Simulation summary

| crystal | symmetry | system | functional | remark | result |
|---|---|---|---|---|---|
| gaseous HfCl2(OEt)⁺ | - | singlet, cation of: dichloro(ethoxo)hafnium | ωB97X-D3(BJ) | - | zero-point energy E$_{ZP}$ 1.997 eV |
| Ru(0001), with a quarter layer of O in hcp hollows (2×2) | - | reaction Ru(tmm)(CO)3 → Ru(tmm)(CO)2* + CO* (Ru(tmm)(CO)3 = tricarbonyl(trimethylenemethane)ruthenium), 1.01 nm² cell, gas at 10 Pa | transition-state theory on optB88-vdW//r²SCAN+rVV10 | r2SCAN+rVV10 missed its lab check on sticking probabilities | Arrhenius activation energy of the reaction from the adsorbed state at 250 °C 0.35 eV; log10 of the rate constant from the adsorbed state in s⁻¹ at 250 °C 9.8; log10 of the reverse rate constant in s⁻¹ at 250 °C 7.2; lg(r$_f$ / s⁻¹) per site, reverse reaction excluded, T = 250 °C 4.2 |
| amorphous In-Ga-Zn-O (In:Ga:Zn = 1:1:4) | - | Ga atom (bonded to 4 O; 2.38 Å from the defect) at an O vacancy (charge +2; the missing O was bonded to 2 In, 1 Ga and 1 Zn; nearest metals In at 1.9 Å, Zn at 2.0 Å, Ga at 2.4 Å, In at 2.6 Å and Zn at 3.2 Å) | LAK on r²SCAN geometries | such values missed their lab check; a learned potential made the glass | C_Q (e²qQ/h) of ⁷¹Ga 31.8 MHz |
| I loss from SiHI$_2$* to give SiHI* and I* on Si-terminated C49-TiSi$_2$(021) (a axis shortest, b axis longest) | - | - | RPBE//rev-vdW-DF2 | not checked against measurements; the surface itself rearranges | reaction energy relative to isolated adsorbed species, without coadsorbate interactions -0.98 eV |
| fcc rhodium metal | - | vacancy-assisted diffusion of substitutional In on Rh sites, path: the lowest for long-range travel | DFT-PBEsol | this method missed its lab check | diffusion barrier at -1.5% volume change under isotropic (hydrostatic) strain 2.204 eV; diffusion barrier at +1.5% volume change under isotropic (hydrostatic) strain 2.050 eV; diffusion barrier with -2% equibiaxial strain applied in the (111) plane (most favourable orientation) 2.206 eV; diffusion barrier with +2% equibiaxial strain applied in the (111) plane (most favourable orientation) 1.941 eV; lowest migration barrier over all orientations with uniaxial stress along [100] giving -1% strain 2.074 eV; lowest migration barrier over all orientations with uniaxial stress along [100] giving +1% strain 2.007 eV |
| the reaction NH3* → NH2* + H* on Mo(110) precovered with 10.7 F per nm² | - | 1.12 nm² cell | RPBE//rev-vdW-DF2 | the layer has a lower arrangement that the search missed; the barrier may be too high, as the path starts above the reactants' lowest state | forward activation barrier from the adsorbed reactant 0.96 eV; reverse activation energy relative to the separately adsorbed products 1.29 eV; E$_{TS}$(covered) − E$_{TS}$(clean), both relative to the gas phase -0.04 eV |
| tetragonal iridium oxide | P4$_2$/mnm | W interstitial migration | PBEsol on r²SCAN geometries | not checked against measurements | migration barrier E$_m$ (∥ [001]) 0.89 eV; migration energy for three-dimensional diffusion 1.17 eV; dissolution energy of W at the rate-limiting saddle point (reference: bulk tungsten) 3.75 eV; energy of the true interstitial relative to the lowest-energy configuration, in which it occupies a host site 0.13 eV; migration barrier for purely interstitial diffusion, without occupying a host lattice site 0.75 eV |
| bare (110) face of RuAl | - | C atom (bonded to 3 H and C; one of 2 alike) of intact adsorbed HNEt2, adsorbed at an areal density of 1.00/nm² | r²SCAN ΔSCF on r²SCAN+rVV10 geometries | its lab check passed, but had no case like this | C 1s core-level binding energy relative to E$_F$ (calibrated against one experimental peak) 284.94 eV |
| hexagonal gallium nitride | - | Er$_{Ga}$, BTE-RTA at 300 K, neutral defect density of 1e20 cm^-3 | PBEsol (partly with r²SCAN force constants) + T-matrix and Boltzmann transport | the same calculation in r2SCAN missed its lab check; from a small supercell, whose images affect the defect strongly | phonon frequency at 50% cumulative lattice thermal conductivity 3.4 THz; phonon MFP at 50% thermal conductivity accumulation 140 nm |
| gaseous RuCl2(CO)3 | - | name: tricarbonyldichlororuthenium | binary-encounter-Bethe (BEB) theory on Hartree-Fock orbitals with an ωB97M-V threshold | not checked against measurements; Hartree-Fock's electronic state may differ from DFT's | electron-impact total ionization cross section (TICS) at 70 eV 17.6 Å²; electron-impact total ionization cross section (TICS) at 100 eV 17.7 Å²; electron-impact total ionization cross section (TICS) at 200 eV 14.6 Å²; electron-impact total ionization cross section (TICS) at 500 eV 8.91 Å²; electron-impact total ionization cross section (TICS) at 1000 eV 5.49 Å² |
| gaseous Ga(NMe2)3 | - | name: tris(dimethylamido)gallium | PBE0-D3(BJ)//ωB97X-D3(BJ) | - | first vertical ionization energy 7.28 eV |
| isolated slab with 7 metal-atom layers built from bulk P21/c HfO$_2$ in the ($\bar{1}$01) orientation | - | clean slab | r²SCAN+rVV10 | not checked against measurements | mean metal–ligand bond distance ⟨d⟩ in metal layer 1 numbered from the surface and averaged over the two faces 2.061 Å; mean metal–ligand bond distance ⟨d⟩ in metal layer 2 numbered from the surface and averaged over the two faces 2.123 Å; mean metal–ligand bond distance ⟨d⟩ in metal layer 3 numbered from the surface and averaged over the two faces 2.130 Å; mean metal–ligand bond distance ⟨d⟩ in metal layer 4 numbered from the surface and averaged over the two faces 2.127 Å |